At the r2SCAN meta-GGA level, Sr3Ag2In3 (#63) shows an unscreened plasma energy of the conduction electrons of 2.92 eV, a lowest bare plasma energy over all polarisations of 2.18 eV, an energy of the lowest-lying plasmon of 10.32 eV, a −ε′/ε″ (633 nm) of 0.58, a solar energy absorption of an opaque layer of 38 % and a fraction of daylight transmitted by a 10-nm-thick film of 36 %. According to r2SCAN meta-GGA, Ba2Cu5Ga4 (#69) has an unscreened plasma energy of the conduction electrons of 4.16 eV, a lowest bare plasma energy over all polarisations of 3.17 eV, an energy of the lowest-lying plasmon of 11.13 eV, a −ε′/ε″ (633 nm) of 0.25, a solar energy absorption of an opaque layer of 40 % and a fraction of daylight transmitted by a 10-nm-thick film of 28 %. According to r2SCAN meta-GGA, Ir2Ga9 (#7) has an unscreened plasma energy of the conduction electrons of 2.80 eV, a lowest bare plasma energy over all polarisations of 2.27 eV, an energy of the lowest-lying plasmon of 15.28 eV, a solar energy absorption of an opaque layer of 43 %, a fraction of daylight transmitted by a 10-nm-thick film of 15 % and an energy width ΔE of the hyperbolic window of 0.00 eV. At the r2SCAN meta-GGA level, Sc2AuZn2 (#8) shows an unscreened plasma energy of the conduction electrons of 2.53 eV, a lowest bare plasma energy over all polarisations of 2.07 eV, an energy of the lowest-lying plasmon of 12.73 eV, a −ε′/ε″ (633 nm) of 0.39, a solar energy absorption of an opaque layer of 39 % and a fraction of daylight transmitted by a 10-nm-thick film of 33 %. At the r2SCAN meta-GGA level, Ag12TeO7 (#148) shows an unscreened plasma energy of the conduction electrons of 2.05 eV, a solar energy absorption of an opaque layer of 68 %, a fraction of daylight transmitted by a 10-nm-thick film of 52 %, an energy width ΔE of the hyperbolic window of 0.00 eV and a mean imaginary dielectric constant ε₂ due to interband transitions at wavelengths of 800 to 2500 nm of 10. According to r2SCAN meta-GGA, Ca2Pd3PtSn4 (#115) has an unscreened plasma energy of the conduction electrons of 5.11 eV, a lowest bare plasma energy over all polarisations of 3.34 eV, an energy of the lowest-lying plasmon of 12.03 eV, a −ε′/ε″ (633 nm) of 1.2, a solar energy absorption of an opaque layer of 32 % and a fraction of daylight transmitted by a 10-nm-thick film of 45 %. At the r2SCAN+rVV10 level, CdBi2 (#58) shows an unscreened plasma energy of the conduction electrons of 6.05 eV, a lowest bare plasma energy over all polarisations of 4.82 eV, an energy of the lowest-lying plasmon of 11.57 eV, a −ε′/ε″ (633 nm) of 0.53, a solar energy absorption of an opaque layer of 32 % and a fraction of daylight transmitted by a 10-nm-thick film of 23 %. At the r2SCAN+rVV10 level, LaYPSe (#160) shows an unscreened plasma energy of the conduction electrons of 4.31 eV, a lowest bare plasma energy over all polarisations of 3.90 eV, an energy of the lowest-lying plasmon of 1.64 eV, a width of the transparent region above the plasmon frequency of 0.49 eV, a solar energy absorption of an opaque layer of 57 % and a fraction of daylight transmitted by a 10-nm-thick film of 76 %. At the r2SCAN meta-GGA level, Sc5Pt2Au (#55) shows an unscreened plasma energy of the conduction electrons of 2.24 eV, a lowest bare plasma energy over all polarisations of 1.86 eV, an energy of the lowest-lying plasmon of 12.53 eV, a −ε′/ε″ (633 nm) of 0.23, a solar energy absorption of an opaque layer of 46 % and a fraction of daylight transmitted by a 10-nm-thick film of 37 %. At the r2SCAN meta-GGA level, Ti10BSb6 (P-31m) shows an unscreened plasma energy of the conduction electrons of 2.19 eV, a lowest bare plasma energy over all polarisations of 1.72 eV, an energy of the lowest-lying plasmon of 17.89 eV, a solar energy absorption of an opaque layer of 47 %, a fraction of daylight transmitted by a 10-nm-thick film of 26 % and an energy width ΔE of the hyperbolic window of 0.00 eV. According to r2SCAN meta-GGA, Ti2V2Ir (#139) has an unscreened plasma energy of the conduction electrons of 3.29 eV, an energy of the lowest-lying plasmon of 11.82 eV, a solar energy absorption of an opaque layer of 40 %, a fraction of daylight transmitted by a 10-nm-thick film of 18 % and a mean imaginary dielectric constant ε₂ due to interband transitions at wavelengths of 800 to 2500 nm of 51. At the r2SCAN meta-GGA level, Ba2Au3ZnGa4 (#115) shows an unscreened plasma energy of the conduction electrons of 4.56 eV, a lowest bare plasma energy over all polarisations of 3.63 eV, an energy of the lowest-lying plasmon of 11.07 eV, a −ε′/ε″ (633 nm) of 0.46, a solar energy absorption of an opaque layer of 36 % and a fraction of daylight transmitted by a 10-nm-thick film of 25 %. At the r2SCAN meta-GGA level, Ta4GaC2S (P-6m2) shows an unscreened plasma energy of the conduction electrons of 4.90 eV, a lowest bare plasma energy over all polarisations of 2.17 eV, an energy of the lowest-lying plasmon of 22.34 eV, a −ε′/ε″ (633 nm) of 0.43, a solar energy absorption of an opaque layer of 38 % and a fraction of daylight transmitted by a 10-nm-thick film of 31 %. At the r2SCAN meta-GGA level, Sr2Rh4AuSn3 (#115) shows an unscreened plasma energy of the conduction electrons of 3.14 eV, a lowest bare plasma energy over all polarisations of 2.32 eV, an energy of the lowest-lying plasmon of 12.17 eV, a −ε′/ε″ (633 nm) of 0.31, a solar energy absorption of an opaque layer of 41 % and a fraction of daylight transmitted by a 10-nm-thick film of 31 %. At the r2SCAN meta-GGA level, SrMg22Ga6 (#225) shows an unscreened plasma energy of the conduction electrons of 3.63 eV, an energy of the lowest-lying plasmon of 11.67 eV, a −ε′/ε″ (633 nm) of 0.66, a solar energy absorption of an opaque layer of 26 %, a fraction of daylight transmitted by a 10-nm-thick film of 16 % and a mean imaginary dielectric constant ε₂ due to interband transitions at wavelengths of 800 to 2500 nm of 52. According to r2SCAN meta-GGA, YScAgAl (#216) has an unscreened plasma energy of the conduction electrons of 3.18 eV, an energy of the lowest-lying plasmon of 12.16 eV, a −ε′/ε″ (633 nm) of 0.10, a solar energy absorption of an opaque layer of 48 %, a fraction of daylight transmitted by a 10-nm-thick film of 35 % and a mean imaginary dielectric constant ε₂ due to interband transitions at wavelengths of 800 to 2500 nm of 27. In the lab, Rh (Fm-3m) shows a plasma energy of 4.16 eV (from infrared Drude fit, optical). According to r2SCAN meta-GGA, Rh (#63) has an unscreened plasma energy of the conduction electrons of 5.36 eV, a lowest bare plasma energy over all polarisations of 4.37 eV, an energy of the lowest-lying plasmon of 9.30 eV, a −ε′/ε″ (633 nm) of 0.79, a solar energy absorption of an opaque layer of 20 % and a fraction of daylight transmitted by a 10-nm-thick film of 9 %. At the r2SCAN meta-GGA level, La2PdPt4Sb3 (#115) shows an unscreened plasma energy of the conduction electrons of 3.47 eV, a lowest bare plasma energy over all polarisations of 1.88 eV, an energy of the lowest-lying plasmon of 13.28 eV, a solar energy absorption of an opaque layer of 49 %, a fraction of daylight transmitted by a 10-nm-thick film of 28 % and an energy width ΔE of the hyperbolic window of 0.00 eV. According to r2SCAN+rVV10, InBi (#176) has an unscreened plasma energy of the conduction electrons of 4.34 eV, a lowest bare plasma energy over all polarisations of 4.19 eV, an energy of the lowest-lying plasmon of 12.11 eV, a −ε′/ε″ (633 nm) of 0.65, a solar energy absorption of an opaque layer of 24 % and a fraction of daylight transmitted by a 10-nm-thick film of 13 %. At the r2SCAN meta-GGA level, Au4In2Si (P21/m) shows an unscreened plasma energy of the conduction electrons of 4.86 eV, a lowest bare plasma energy over all polarisations of 4.75 eV, an energy of the lowest-lying plasmon of 11.23 eV, a −ε′/ε″ (633 nm) of 0.86, a solar energy absorption of an opaque layer of 27 % and a fraction of daylight transmitted by a 10-nm-thick film of 21 %. At the r2SCAN meta-GGA level, Sc8Ge3SiTe4 (R-3m) shows an unscreened plasma energy of the conduction electrons of 2.18 eV, a lowest bare plasma energy over all polarisations of 2.09 eV, an energy of the lowest-lying plasmon of 16.31 eV, a solar energy absorption of an opaque layer of 56 %, a fraction of daylight transmitted by a 10-nm-thick film of 35 % and an energy width ΔE of the hyperbolic window of 0.00 eV. According to r2SCAN meta-GGA, HfZr2C3 (#12) has an unscreened plasma energy of the conduction electrons of 3.37 eV, an energy of the lowest-lying plasmon of 16.25 eV, a solar energy absorption of an opaque layer of 52 %, a fraction of daylight transmitted by a 10-nm-thick film of 32 %, an energy width ΔE of the hyperbolic window of 0.00 eV and a mean imaginary dielectric constant ε₂ due to interband transitions at wavelengths of 800 to 2500 nm of 25. According to r2SCAN meta-GGA, Sc3Mg2Zr (#123) has an unscreened plasma energy of the conduction electrons of 3.24 eV, a lowest bare plasma energy over all polarisations of 2.09 eV, an energy of the lowest-lying plasmon of 13.07 eV, a −ε′/ε″ (633 nm) of 0.35, a solar energy absorption of an opaque layer of 40 % and a fraction of daylight transmitted by a 10-nm-thick film of 31 %. At the r2SCAN meta-GGA level, Cu3Ag2In8 (#65) shows an unscreened plasma energy of the conduction electrons of 6.73 eV, a lowest bare plasma energy over all polarisations of 6.32 eV, an energy of the lowest-lying plasmon of 11.36 eV, a −ε′/ε″ (633 nm) of 1.2, a solar energy absorption of an opaque layer of 19 % and a fraction of daylight transmitted by a 10-nm-thick film of 16 %.